Simulation summary

Compound & Space group & System & Functional & Remark & Result \\
\hline
monoclinic NiCoSi & C2/m, No. 12 & - & r2SCAN & - & magnetic moment per atom 0.00 μB per atom \\
monoclinic InZnCdSbTe$_{2}$ & Cc, No. 9 & - & HSE06 & - & calculated minimum vertical gap between the valence and conduction bands 1.29 eV \\
rhombohedral InRh$_{3}$Ca$_{2}$ & R$\bar{3}$m, No. 166 & spin-orbit: if heavy & r2SCAN & - & logarithmic average phonon frequency ω$_{log}$ in r2SCAN, including any spin-orbit correction 10.6 meV; London magnetic penetration depth of the defect-free crystal (r2SCAN plus any SOC correction) 62 nm; ξ$_{0}$ (clean limit, r2SCAN + any SOC correction) 448 nm; relative width of the superconducting gap distribution on the Fermi surface in r2SCAN, with any spin-orbit coupling correction 73 %; r2SCAN λ⟨ω²⟩ with spin-orbit correction where applied 72 meV²; μ₀H_c(0 K) 9 mT \\
KBaSb & P63/mmc & - & r2SCAN+rVV10 & - & ΔH$_{f}$ -1.03 eV atom⁻¹ \\
(20$\bar{3}$)-oriented monoclinic Sr$_{3}$GeS$_{2}$ surface & C2/m, No. 12 & - & r2SCAN+rVV10 & may be polar & γ$_{surf}$ 0.79 J m-2 \\
orthorhombic Sc$_{4}$NiN$_{3}$ & Cmcm, No. 63 & - & r2SCAN & - & ρ(300 K) for 8 nm × 8 nm wire (r2SCAN, SOC-corrected where applicable) 26.4 micro-ohm cm; Drude momentum relaxation time of electrons at room temperature in r2SCAN, with any spin-orbit coupling correction included 19.7 fs; ρ$_{ph}$(77 K) from Ziman's formula (r2SCAN, with any SOC correction) 3.23 micro-ohm cm; plasma energy ħω_p calculated with r2SCAN, including any SOC shift 3.13 eV; phonon-limited TCR at room temperature (r2SCAN, including any SOC correction) 0.408 % per K; ratio of the resistivity along the least conductive direction to that along the most conductive 22.40 \\
monoclinic Pt$_{2}$Pd$_{3}$K$_{4}$Cs$_{6}$C$_{10}$ & C2/m, No. 12 & - & r2SCAN & - & average volume per atom 27.1 Å3/atom \\
CaCuZn4 & P-6m2 & (20-21) surface & PBEsol & - & γ$_{surf}$ 1.17 J m-2 \\
trigonal Mg$_{3}$H$_{4}$O & P$\bar{3}$m1, No. 164 & - & r2SCAN+rVV10 & - & ρ 1.84 g/cm³; ΔE vs. competing phases 66 meV/atom; crystal binding energy relative to isolated atoms 3.10 eV atom⁻¹ \\
rhombohedral La$_{2}$Ge$_{2}$Te & R$\bar{3}$m, No. 166 & - & r2SCAN+rVV10 & - & shear modulus G 25 GPa; E 67 GPa \\
CuFe4AlS8 & F-43m & - & r2SCAN & - & calculated E$_{gap}$ 0.00 eV \\
orthorhombic silicon monoselenide & Cmc2$_{1}$, No. 36 & start: r²SCAN & G₀W₀@r2SCAN & - & G0W0-corrected r2SCAN minimum direct band gap 1.37 eV; difference between the direct and fundamental band gaps (G0W0 from r2SCAN) 0.08 eV \\
BaMg2Te3 & Cmcm & - & r2SCAN & - & shear modulus G 15.4 GPa; E 39.7 GPa \\
triclinic ScSeS & P$\bar{1}$, No. 2 & - & Boltzmann equation in r2SCAN & - & off-diagonal share of the lattice thermal conductivity at room temperature from r2SCAN Boltzmann transport 6.14 %; κ$_{L}$,max/κ$_{L}$,min at room temperature (r2SCAN, BTE) 1.62; lattice thermal conductivity along the least conductive direction at room temperature (BTE, r2SCAN) 2.00 W/mK; mean relative phonon linewidth at room temperature (BTE, r2SCAN) 2.65 %; Tr(κ$_{L}$)/3 at room temperature from DFT (r2SCAN) and the Boltzmann transport equation 2.72 W/mK \\
monoclinic InSb$_{2}$Se & C2/m, No. 12 & - & rev-vdW-DF2 & - & magnetic moment per atom 0.00 μB per atom \\
orthorhombic Al$_{3}$BS$_{6}$ & Pmn2$_{1}$, No. 31 & - & r2SCAN & - & shear modulus G 19 GPa; E 47 GPa \\